r2SCAN predicts that C1 Ga1 Tb3 in Pm-3m, #221 has a cell volume per atom of 23.1 Å^3/atom.

r2SCAN gives AlRuO4 in P21/c a cell volume per atom of 9.8 Å^3/atom.